Crystal  Case  Method  Remark  Result
GaEt3 adsorbed on α-quartz SiO2(0001) with 9.7 geminal silanols per nm²  non-dissociative adsorption, θ = 0.70 nm⁻²  ωB97M-V//r2SCAN+rVV10  the same calculation in r2SCAN+rVV10 missed its lab check  adsorption energy, defined as E(adsorbate/surface) − E(surface) − E(free adsorbate) -0.95 eV
CH₃NH₂ on β-Mo₂N(001) with both Mo and N atoms in the terminating layer  -  rev-vdW-DF2  this method missed its lab check  energy of adsorption (negative = exothermic) -1.48 eV; formation energy relative to CH₄(g), NH₃(g) and H₂(g) -0.44 eV
Ru(PhEt)(chd) adsorbed on Ru(10-15)  PhEt: ethylbenzene, chd: 1,3-cyclohexadiene  rev-vdW-DF2  this method missed its lab check; a bond is so stretched that an adsorbate may be little more than its pieces; some starts fell apart, so it may be short-lived  energy of adsorption (negative = exothermic) -5.54 eV; E_f [reference phases: Ru(s), CH₄(g), H₂(g)] 9.31 eV
bis(1-dimethylamino-2-methyl-2-propoxo)nickel adsorbed on hydroxylated α-Al2O3(0001), with 15.3 bridging OH per nm²  non-dissociative adsorption, θ = 0.73 nm⁻²  r2SCAN+rVV10  not checked against measurements  adsorption energy, defined as E(adsorbate/surface) − E(surface) − E(free adsorbate) -1.24 eV